Simulation summary

Experiment gives Bi2Se3 (R-3m) a band gap of 0.3 eV (298 K).
Q: What does HSE give for Bi₂Se₃ [Immm]?
A: The calculated bandgap energy is 0.75 eV.

Q: What does r2SCAN+rVV10 give for NaBeSb [P6₃/mmc]?
A: The magnetic moment is 0.00 μ_B/atom.

Task: estimate the a learned potential, on a structure that the potential relaxed and DFT didn't result for NaAlWO4F2 [P21/c].
Answer: MLIP-relaxed volume (no DFT relaxation) 12.34 Å³/atom, MLFF formation energy E_form of the MLFF-optimised structure without DFT re-optimisation -2.816 eV atom⁻¹ and machine-learned force field energy above the hull of competing phases (MLFF-optimised geometry, not optimised by DFT) 90 meV atom⁻¹

Task: estimate the LAK result for BaCaSi [Pnma].
Answer: V/N 33.3 Å³/atom

Task: estimate the r2SCAN+rVV10, from the Fermi surface result for Rh₃PbB₂ [P6/mmm].
Answer: directionally averaged Drude plasma energy 3.83 eV

Q: What does PBE+D3 give for LiTa₂Se₄ [P3̄m1]?
A: The magnetic moment is 0.00 μ_B/atom.

Q: What does r²SCAN give for TaNbC₂ [R3̄m]?
A: The mean interband contribution to Im ε between 800 and 2500 nm is 20.2, the average C_abs/V of a small sphere in water (λ = 700–1350 nm) is 4.6 μm² per μm³ and the average C_abs/V of a small sphere in water (λ = 400–700 nm) is 24.3 μm² per μm³.

Q: What does linear response in PBEsol give for Rh₃PtP₂ [P4̄m2]?
A: The dimensionless e-ph coupling constant is 0.11.

Task: estimate the r²SCAN result for CsLiBr2 [I-42d].
Answer: formation energy per atom -1.87 eV atom⁻¹

Q: What does r²SCAN give for Cs₂AgLaF₆ [Fm3̄m]?
A: The mass density is 4.89 g/cm³, the energy above the convex hull of competing phases is 61 meV atom⁻¹ and the cohesive energy Ec is 4.49 eV atom⁻¹.

Task: estimate the r2SCAN+rVV10 result for Ca₂NBr [R3̄m].
Answer: CBM effective mass 0.58 m_0

Task: estimate the r2SCAN+rVV10 result for Nb3RhH [P42/mmc].
Answer: magnetic moment 0.00 μ_B/atom

Q: What does Boltzmann transport at a constant relaxation time (r2SCAN's bands fitted to HSE06's, with spin-orbit coupling) give for KNbN2 [R-3m] (temperature: 600, bands: hse06, doping: 21)?
A: The CRTA Seebeck coefficient α at an n-type doping level of 10²¹ cm⁻³ and 600 K is -87 μV/K, the conductivity mass for n-type doping of 10²¹ cm⁻³ at 600 K is 0.74 m_0, the Nv*K* (n-type, n = 10²¹ cm⁻³, T = 600 K) is 3.0, the maximum n-type power factor at 600 K (τ = 10 fs) is 30.5 μW/(cm K²), the best-axis power factor S²σ at optimal electron doping at 600 K for a relaxation time of 10 fs is 34.8 μW/(cm K²) and the peak σS² along the most favorable axis relative to σS² along the least favorable axis at equal n-type doping (600 K) is 1.6.

Experiment gives CaCl2 (Pnnm) a band gap of 10.5 eV (single crystal, XPS and quantum yield).
Task: estimate the r²SCAN result for CaCl₂ [Pca2₁].
Answer: calculated bandgap energy 6.10 eV

Task: estimate the r2SCAN+rVV10 result for spinel ZnAl₂Se₄.
Answer: magnetic moment 0.00 μ_B/atom

Task: estimate the r2SCAN+rVV10 result for Rb2ZrSnTe4 [C2/c].
Answer: mass density 4.91 g/cm³, energy above the convex hull of competing phases 21 meV atom⁻¹ and cohesive energy Ec 3.61 eV atom⁻¹

Q: What does r2SCAN+rVV10 give for Ba2NI [R3m]?
A: The magnetic moment is 0.00 μ_B/atom.

Task: estimate the r²SCAN result for SnSbTe [P4/nmm].
Answer: formation energy per atom -0.13 eV atom⁻¹

Task: estimate the r2SCAN+rVV10 result for CsTa(PO₄)₂ [P2₁/m].
Answer: mass density 4.16 g/cm³, energy above the convex hull of competing phases 21 meV atom⁻¹ and cohesive energy Ec 5.94 eV atom⁻¹

Task: estimate the r2SCAN, on the structure from HSE06 result for NaLuO₂ [R3̄m].
Answer: r2SCAN electronic dielectric constant ε∞ 3.42

Task: estimate the r²SCAN result for SrAuSiH [P3m1].
Answer: V/N 18.2 Å³/atom

Task: estimate the r2SCAN with independent particles and HSE06's gap result for InSnF3 [P4mm] (gap: HSE06, wavelength: 589, thickness: 500).
Answer: difference in optical absorption threshold between polarizations 0.06 eV, abs. coeff. (589 nm) 0.00 per μm, maximum theoretical power conversion efficiency (PCE) of a solar absorber layer 500 nm thick 0.0 %, independent-particle electronic dielectric constant 3.51 and Abbe's number 15.6

Task: estimate the r²SCAN result for Tc₂Al [I4/mmm].
Answer: intrinsic resistivity at 300 K 14.3 micro-ohm cm

Experiment gives Ni3Al (Pm-3m) a density of 7.4 g/cm³ (L12) and a cohesive energy of 4.62 eV per atom (L1_2).
Q: What does r²SCAN give for gamma′-Ni3Al [Pm-3m]?
A: The mass density is 7.69 g/cm³, the energy above the convex hull of competing phases is -34 meV atom⁻¹, the cohesive energy Ec is 4.81 eV atom⁻¹ and the DOS at EF is 0.51 per eV per atom.